Calculated properties

rhombohedral RuIr4 (No. 166)
functional: DFT-PBEsol
bulk modulus: 381 GPa

Ru3InSiGe (I4/mmm)
functional: DFT-PBEsol
bulk modulus: 219 GPa

trigonal Fe5Pb (No. 164)
functional: PET-OMat-S (machine-learned potential)
bulk modulus: 110 GPa

W2Ni (I4/mcm)
functional: DFT-PBEsol
bulk modulus: 313 GPa

BaAgInGa2 (Imm2)
functional: DFT-PBEsol
bulk modulus: 54 GPa

Zn3Se2Te (P3m1)
functional: optPBE-vdW
bulk modulus: 49 GPa

tetragonal CaMgPt2Al (No. 119)
functional: PET-OMAD-S (machine-learned potential)
bulk modulus: 93 GPa

tetragonal Ca5Ga (No. 123)
functional: MACE-MPA-0 (machine-learned potential)
bulk modulus: 20 GPa

trigonal ordered Ba0.25Sr0.75Al2 (No. 156)
functional: PET-OMat-S (machine-learned potential)
bulk modulus: 44 GPa

triclinic Na2Al2Se3S (No. 1)
functional: DFT-PBEsol
bulk modulus: 21 GPa

orthorhombic MgHgZnS3 (No. 44)
functional: DFT-PBEsol
bulk modulus: 65 GPa

triclinic Li6Cl2I3Br (No. 1)
functional: PET-OMAD-S (machine-learned potential)
bulk modulus: 19 GPa

monoclinic In2AlGaP2Sb2 (No. 8)
functional: PET-OMAD-S (machine-learned potential)
bulk modulus: 56 GPa

Sr2AgHg (Amm2)
functional: DFT-HSE06
bulk modulus: 27 GPa

orthorhombic TaNb3AsN3 (No. 25)
functional: DFT-PBEsol
bulk modulus: 264 GPa

Sc2Co2MnRuGe4 (C222)
functional: DFT-PBEsol
remark: not the ground state
bulk modulus: 145 GPa

orthorhombic Be2Zn2STe3 (No. 25)
functional: DFT-PBEsol
bulk modulus: 61 GPa

orthorhombic KLi2F3 (No. 71)
functional: DFT-PBEsol
bulk modulus: 53 GPa

orthorhombic La2PdZn (No. 38)
functional: DFT-PBEsol
bulk modulus: 53 GPa

Ti6PdAg (Pm-3)
functional: DFT-r2SCAN
bulk modulus: 137 GPa

BaHfSb2O8 (P-3m1)
functional: DFT-PBEsol
bulk modulus: 62 GPa

monoclinic La2Y2GePTe2 (No. 10)
functional: DFT-HSE06
bulk modulus: 65 GPa

hexagonal Mo2CP (No. 194)
functional: DFT-PBEsol
bulk modulus: 218 GPa

monoclinic InGaAl4P2Bi4 (No. 8)
functional: DFT-PBEsol
bulk modulus: 51 GPa